* wurtzite AlN (P63mc), Mg on Al's site next to Mg on Al's site, charge 0, spin 1, about Cs symmetry, nucleus: Al with 4 N at 1.87 to 1.91 Å, 2.93 Å from the atom with the most spin: r2SCAN on HSE06 geometries quadrupole coupling eQVzz/h of ²⁷Al 4.48 MHz, net spin on the atom (in its Voronoi cell) -0.005 electrons
* α-Al2O3, nearest-neighbor C_{Al}–Ge_{Al} pair, charge +1, spin 1/2, about C3 symmetry, nucleus: Al with 6 O at 1.84 to 1.97 Å, 2.84 Å from the atom with the most spin, mean of 3 alike: r2SCAN on HSE06 geometries quadrupole coupling eQVzz/h of ²⁷Al 5.43 MHz, net spin on the atom (in its Voronoi cell) 0.001 electrons